| Compound | Case | Method | Remark | E_removal (easiest site found, any ligands from the surface) [eV] |
|---|---|---|---|---|
| initially bare tetragonal SrTiO3(001), SrO-ended, after replacing 7.4 O per nm² by 2 F each | removal of one surface atom as SrF2(g), 1.21 nm² cell | HSE06//r2SCAN+rVV10 | not checked against measurements; a rebuilt layer, which a real surface needn't reach; an upper bound | 3.79 |
| initially clean cubic TaN(100) after adsorption of 15.6 H atoms per nm² | removal of one surface atom as Ta(g), 0.77 nm^2 surface supercell | RPBE//r2SCAN+rVV10 | not checked against measurements; a rebuilt layer, which a real surface needn't reach; an upper bound; its electronic state is in doubt; r2SCAN+rVV10's magnetism here may be an artefact; the slab may be too thin; the starting surface has a lower form | 8.80 |